According to DFT (r2SCAN), a neutral ruthenium-on-rhodium antisite (Ru_Rh) in TaRu2Rh (#123) (32-atom simulation cell, with respect to the elemental phases) has a formation energy of 0.61 eV.

At the r²SCAN+SOC level, a neutral C interstitial in Ta5TiC5Si (Cm) (36-atom cell, from the pure elements) (remark: doubtful: it includes the strain energy of another functional's geometry) shows a formation energy of 1.72 eV.

At the DFT (r2SCAN) level, a neutral O vacancy (4-fold site) in Ni3O4 (Cmmm) (28-atom cell, O-rich) (remark: doubtful: the cells may be in different spin or electronic states, so their differences needn't come from the stated change) shows a formation energy of -3.86 eV.

At the hybrid DFT (HSE06) level, a neutral silicon-site vacancy (V_Si) in Ni3Si (#139) (32-atom cell, Ni-rich growth conditions) (remark: doubtful: it includes the strain energy of another functional's geometry) shows a formation energy of 2.01 eV.

According to DFT (r2SCAN), a neutral magnesium-on-germanium antisite (Mg_Ge) in Mg2ScGe (#123) (32-atom simulation cell, with respect to the elemental phases) has a formation energy of 1.69 eV.

According to DFT (LDA), a neutral phosphorus-site vacancy (V_P) in B4P2AsSb (#115) (32-atom simulation cell, with respect to the elemental phases) (remark: doubtful: it includes the strain energy of another functional's geometry) has a formation energy of 4.63 eV.

At the r²SCAN+SOC level, a neutral platinum-site vacancy (V_Pt) in La2PtAl3 (#166) (24-atom simulation cell, with respect to the elemental phases) shows a formation energy of 2.97 eV.

According to DFT (PBEsol), a neutral oxygen-site vacancy (V_O) (site 2 of 3) in BaGaP2O8 (#12) (36-atom simulation cell, with respect to the elemental phases) has a formation energy of -0.77 eV.

At the DFT (r2SCAN) level, a neutral oxygen-site vacancy (V_O) (site 2 of 6) in angelellite (Fe4As2O11) (34-atom simulation cell, with respect to the elemental phases) (remark: not the ground state) shows a formation energy of 2.47 eV.

At the r²SCAN+SOC level, a neutral nitrogen-site vacancy (V_N) (site 4 of 4) in TiW4CN4 (#38) (50-atom simulation cell, with respect to the elemental phases) (remark: doubtful: it includes the strain energy of another functional's geometry) shows a formation energy of 3.78 eV.

At the PET-OMat-S (machine-learned potential) level, a neutral sulfur-site vacancy (V_S) (site 1 of 6) in Cd4HgZnS6 (#156) (36-atom simulation cell, with respect to the elemental phases) shows a formation energy of 2.77 eV.

At the vdW-DF-cx level, a neutral mercury-site vacancy (V_Hg) (site 2 of 3) in Cd2Hg3ZnS6 (#156) (48-atom simulation cell, with respect to the elemental phases) (remark: doubtful: it includes the strain energy of another functional's geometry) shows a formation energy of 2.93 eV.